Crystal & Functional & Remark & Result \\
\hline
Rh lattice-matched in-plane to an Ag(111) substrate & DFT (PBEsol) & the same calculation in r2SCAN+rVV10 missed its lab check on wetting & energy cost per film atom of growing monolayer 1 from strain-free bulk metal (negative when wetting is favoured) 1.10 eV; energy change per atom on transferring metal from its unstrained bulk to monolayer 2 0.13 eV; energy change per atom on transferring metal from its unstrained bulk to monolayer 3 0.19 eV; change in surface free energy from the first ML at 0 K, with the metal chemical potential set to the bulk metal 2.49 J m-2; mean adatom binding energy in the first ML, gas-phase atom reference (positive = bound) 5.57 eV; E$_{buried}$ − E$_{overlayer}$ per film atom, for the first monolayer under the top substrate layer -0.44 eV \\
Fe lattice-matched in-plane to an Mo(110) substrate & rev-vdW-DF2 & the same calculation in r2SCAN+rVV10 missed its lab check on wetting & energy cost per film atom of growing monolayer 1 from strain-free bulk metal (negative when wetting is favoured) 0.02 eV; energy change per atom on transferring metal from its unstrained bulk to monolayer 2 0.08 eV; energy change per atom on transferring metal from its unstrained bulk to monolayer 3 0.24 eV; change in surface free energy from the first ML at 0 K, with the metal chemical potential set to the bulk metal 0.04 J m-2; mean adatom binding energy in the first ML, gas-phase atom reference (positive = bound) 5.01 eV; E$_{buried}$ − E$_{overlayer}$ per film atom, for the first monolayer under the top substrate layer 0.38 eV \\
Mo lattice-matched in-plane to an Pd(110) substrate & RPBE & the same calculation in r2SCAN+rVV10 missed its lab check on wetting; the program warned about an electronic state; the slab's magnetism may be an artefact & energy cost per film atom of growing monolayer 1 from strain-free bulk metal (negative when wetting is favoured) 0.97 eV; energy change per atom on transferring metal from its unstrained bulk to monolayer 2 0.06 eV; energy change per atom on transferring metal from its unstrained bulk to monolayer 3 0.28 eV; change in surface free energy from the first ML at 0 K, with the metal chemical potential set to the bulk metal 1.39 J m-2; mean adatom binding energy in the first ML, gas-phase atom reference (positive = bound) 4.68 eV \\
pseudomorphic Ir on Zn(0001) & RPBE & the same calculation in r2SCAN+rVV10 missed its lab check on wetting & energy cost per film atom of growing monolayer 1 from strain-free bulk metal (negative when wetting is favoured) 0.55 eV; energy change per atom on transferring metal from its unstrained bulk to monolayer 2 0.29 eV; energy change per atom on transferring metal from its unstrained bulk to monolayer 3 0.01 eV; change in surface free energy from the first ML at 0 K, with the metal chemical potential set to the bulk metal 1.42 J m-2; mean adatom binding energy in the first ML, gas-phase atom reference (positive = bound) 5.98 eV; E$_{buried}$ − E$_{overlayer}$ per film atom, for the first monolayer under the top substrate layer -0.58 eV \\
Cu lattice-matched in-plane to an Ti(0001) substrate & DFT (PBEsol) & the same calculation in r2SCAN+rVV10 missed its lab check on wetting; the slab's magnetism may be an artefact & energy cost per film atom of growing monolayer 1 from strain-free bulk metal (negative when wetting is favoured) -0.15 eV; energy change per atom on transferring metal from its unstrained bulk to monolayer 2 0.37 eV; energy change per atom on transferring metal from its unstrained bulk to monolayer 3 0.31 eV; change in surface free energy from the first ML at 0 K, with the metal chemical potential set to the bulk metal -0.33 J m-2; mean adatom binding energy in the first ML, gas-phase atom reference (positive = bound) 4.23 eV; E$_{buried}$ − E$_{overlayer}$ per film atom, for the first monolayer under the top substrate layer 0.55 eV \\
pseudomorphic Co on Pd(110) & DFT (PBEsol) & the same calculation in r2SCAN+rVV10 missed its lab check on wetting & energy cost per film atom of growing monolayer 1 from strain-free bulk metal (negative when wetting is favoured) 0.39 eV; energy change per atom on transferring metal from its unstrained bulk to monolayer 2 0.63 eV; change in surface free energy from the first ML at 0 K, with the metal chemical potential set to the bulk metal 0.59 J m-2; mean adatom binding energy in the first ML, gas-phase atom reference (positive = bound) 5.43 eV; E$_{buried}$ − E$_{overlayer}$ per film atom, for the first monolayer under the top substrate layer -0.12 eV \\
Zr lattice-matched in-plane to an Ti(0001) substrate & RPBE & the same calculation in r2SCAN+rVV10 missed its lab check on wetting; the slab's magnetism may be an artefact & energy cost per film atom of growing monolayer 1 from strain-free bulk metal (negative when wetting is favoured) 0.13 eV; energy change per atom on transferring metal from its unstrained bulk to monolayer 2 0.15 eV; energy change per atom on transferring metal from its unstrained bulk to monolayer 3 0.15 eV; change in surface free energy from the first ML at 0 K, with the metal chemical potential set to the bulk metal 0.27 J m-2; mean adatom binding energy in the first ML, gas-phase atom reference (positive = bound) 5.53 eV; E$_{buried}$ − E$_{overlayer}$ per film atom, for the first monolayer under the top substrate layer 0.20 eV \\
pseudomorphic Rh on Nb(110) & rev-vdW-DF2 & the same calculation in r2SCAN+rVV10 missed its lab check on wetting & energy cost per film atom of growing monolayer 1 from strain-free bulk metal (negative when wetting is favoured) -0.51 eV; energy change per atom on transferring metal from its unstrained bulk to monolayer 2 0.67 eV; energy change per atom on transferring metal from its unstrained bulk to monolayer 3 0.23 eV; change in surface free energy from the first ML at 0 K, with the metal chemical potential set to the bulk metal -1.07 J m-2; mean adatom binding energy in the first ML, gas-phase atom reference (positive = bound) 6.62 eV; E$_{buried}$ − E$_{overlayer}$ per film atom, for the first monolayer under the top substrate layer 0.21 eV \\
pseudomorphic Ir on Pt(110) & RPBE & the same calculation in r2SCAN+rVV10 missed its lab check on wetting & energy cost per film atom of growing monolayer 1 from strain-free bulk metal (negative when wetting is favoured) 0.68 eV; energy change per atom on transferring metal from its unstrained bulk to monolayer 2 0.05 eV; energy change per atom on transferring metal from its unstrained bulk to monolayer 3 0.14 eV; change in surface free energy from the first ML at 0 K, with the metal chemical potential set to the bulk metal 0.97 J m-2; mean adatom binding energy in the first ML, gas-phase atom reference (positive = bound) 5.85 eV; E$_{buried}$ − E$_{overlayer}$ per film atom, for the first monolayer under the top substrate layer -0.38 eV \\
pseudomorphic Fe on bare TaC(100) & rev-vdW-DF2 & the same calculation in r2SCAN+rVV10 missed its lab check on wetting & energy cost per film atom of growing monolayer 1 from strain-free bulk metal (negative when wetting is favoured) 1.03 eV; energy change per atom on transferring metal from its unstrained bulk to monolayer 2 -0.47 eV; energy change per atom on transferring metal from its unstrained bulk to monolayer 3 0.28 eV; change in surface free energy from the first ML at 0 K, with the metal chemical potential set to the bulk metal 1.66 J m-2; mean adatom binding energy in the first ML, gas-phase atom reference (positive = bound) 4.01 eV \\
pseudomorphic Co on graphene & r²SCAN+rVV10 & this method missed its lab check on wetting; the reference is hcp Co, though this method puts fcc lower & energy cost per film atom of growing monolayer 1 from strain-free bulk metal (negative when wetting is favoured) 1.57 eV; energy change per atom on transferring metal from its unstrained bulk to monolayer 2 -0.08 eV; energy change per atom on transferring metal from its unstrained bulk to monolayer 3 0.07 eV; change in surface free energy from the first ML at 0 K, with the metal chemical potential set to the bulk metal 4.82 J m-2 \\
Re lattice-matched in-plane to an Pt(110) substrate & r²SCAN+rVV10 & this method missed its lab check on wetting; the program warned about an electronic state; the slab's magnetism may be an artefact & energy cost per film atom of growing monolayer 1 from strain-free bulk metal (negative when wetting is favoured) 0.84 eV; energy change per atom on transferring metal from its unstrained bulk to monolayer 2 -0.02 eV; energy change per atom on transferring metal from its unstrained bulk to monolayer 3 -0.25 eV; change in surface free energy from the first ML at 0 K, with the metal chemical potential set to the bulk metal 1.23 J m-2; mean adatom binding energy in the first ML, gas-phase atom reference (positive = bound) 7.12 eV; E$_{buried}$ − E$_{overlayer}$ per film atom, for the first monolayer under the top substrate layer -0.97 eV \\